Li3Pb7 in P63mc; r²SCAN; net magnetic moment: 0.0 μB per atom
scheelite-type BiLiF$_4$; r²SCAN; net magnetic moment: 0.0 μB per atom
Pb5Te4Se in R-3m; r2SCAN+rVV10; net magnetic moment: 0.0 μB per atom
ThBi$_2$B$_2$O$_8$ in R$\bar{3}$m; r2SCAN+rVV10; net magnetic moment: 0.0 μB per atom
Ti$_3$Cs$_2$O$_7$ in P2$_1$/c; r2SCAN+rVV10; net magnetic moment: 0.0 μB per atom
NbTaNaSe$_4$ in P3m1; optB86b-vdW; net magnetic moment: 0.0 μB per atom
half-Heusler CuMgSb in F$\bar{4}$3m; HSE06; net magnetic moment: 0.0 μB per atom
RuSc$_3$C$_4$ in Immm; r²SCAN; net magnetic moment: 0.0 μB per atom